When TiTa3WB5O20 (space group Imm2) is calculated with HSE06, the volume is 8.6 Å³/atom.
We ran r2SCAN on BaBiAs2 (space group C2/m) and found that its volume is 31.3 Å³/atom.
We ran r2SCAN on Hf3Cr2GaN (space group Fd-3m) and found that its volume is 15.8 Å³/atom.
We ran r2SCAN on PmS2 (space group P2_1/c) and found that its volume is 21.7 Å³/atom.
When CuCo2Se3 (space group P2_1/m) is calculated with r2SCAN+rVV10, the volume is 19.9 Å³/atom.
When CoAlO3 (space group R3c) is calculated with r2SCAN, the volume is 8.5 Å³/atom.
We ran r2SCAN on SrCaS2 (space group Pmmn) and found that its volume is 25.4 Å³/atom.
We ran r2SCAN+rVV10 on Ni2HfZrS6 (space group C2/m) (non-spin-polarized) and found that its volume is 20.3 Å³/atom.
We ran r2SCAN on Ti2NbAl2 (space group Cmmm) and found that its volume is 16.6 Å³/atom.
We ran r2SCAN+rVV10 on WBi (space group P2/m) and found that its volume is 24.8 Å³/atom.
We ran r2SCAN+U on lithium iron arsenate (space group C222_1) and found that its volume is 13.4 Å³/atom.
We ran r2SCAN on Mn2CoAlC (space group P4/mmm) and found that its volume is 11.7 Å³/atom.
We ran r2SCAN on HgZn2O3 (space group C2/c) and found that its volume is 13.9 Å³/atom.
We ran r2SCAN+rVV10 on ZnMnCrTe3 (space group P1) and found that its volume is 24.9 Å³/atom.
We ran r2SCAN on CaZn3S4 (space group Pmn2_1) and found that its volume is 20.8 Å³/atom.
We ran r2SCAN+rVV10 on CuHfSnO5 (space group Cmc2_1) and found that its volume is 13.1 Å³/atom.